Simulation summary

Crystal	Case	Method	Restoring force on the gallium atom at t = 8.51 fs [eV/Å]	Restoring force on the gallium atom at t = 18 fs [eV/Å]	Restoring force on the gallium atom at t = 26.99 fs [eV/Å]	Restoring force on the gallium atom at t = 38.98 fs [eV/Å]	Restoring force on the gallium atom at t = 51.81 fs [eV/Å]	Restoring force on the gallium atom at t = 63.22 fs [eV/Å]
β-Ga₂O₃(010), bare and reconstructed	recoil ejection of Ga from the surface, 14.6 eV Ga recoil perpendicular to and away from the surface, site 0.29 Å below the outermost atom, 4 Ga–O surface bonds, cell area 1.37 nm², 0 K, one run	r2SCAN molecular dynamics	5.06	5.81	3.16	1.05	1.80	1.88